Computed values

orthorhombic GaSbO<sub>4</sub> (space group Pnc2, #30); DFT-PBEsol (remark: doubtful); harmonic mean of the directional hole effective masses 2.644 m_e
monoclinic CdMnSe<sub>2</sub> (space group Cm, #8), -0.8% biaxial strain in the (001) plane; DFT-PBEsol (remark: doubtful); harmonic mean of the directional hole effective masses 0.427 m_e
monoclinic C<sub>2</sub>H<sub>9</sub>N<sub>11</sub>O<sub>8</sub> (space group C2/c, #15), at 2 GPa; rVV10 (remark: doubtful: two programs disagree under rVV10); harmonic mean of the directional hole effective masses 4.107 m_e
monoclinic ordered Cd<sub>0.5</sub>Mg<sub>0.375</sub>Zn<sub>0.125</sub>S<sub>0.25</sub>Te<sub>0.75</sub> (space group Cm, #8); DFT-r2SCAN; harmonic mean of the directional hole effective masses 0.353 m_e
SiF4 (space group C2/c); rVV10 (remark: doubtful); harmonic mean of the directional hole effective masses 7.029 m_e
LiH3NCl (space group P21); DFT (LDA); harmonic mean of the directional hole effective masses 1.646 m_e
monoclinic BaGe<sub>3</sub>Te<sub>4</sub> (space group Pm, #6), +1.5% biaxial strain in the (100) plane; TASK; harmonic mean of the directional hole effective masses 0.377 m_e
AgAuGeO2 (space group C2/c); WC; harmonic mean of the directional hole effective masses 0.486 m_e
tetragonal Ag<sub>3</sub>PS<sub>4</sub> (space group I-42m, #121); DFT-r2SCAN (remark: doubtful); harmonic mean of the directional hole effective masses 0.750 m_e
fcc Rn; rVV10; harmonic mean of the directional hole effective masses 0.836 m_e; Voigt–Reuss–Hill shear modulus 3.24 GPa; Young's modulus E in the Hill approximation 8.35 GPa; elastic modulus C<sub>11</sub> 9.02 GPa; elastic modulus C<sub>12</sub> 5.46 GPa
tetragonal MgLi<sub>2</sub>SiSe<sub>4</sub> (space group I-42m, #121); DFT-r2SCAN; harmonic mean of the directional hole effective masses 1.241 m_e
rhombohedral Be<sub>2</sub>Hg<sub>3</sub>Se<sub>2</sub>Te<sub>3</sub> (space group R3m, #160); MGGAC; harmonic mean of the directional hole effective masses 0.284 m_e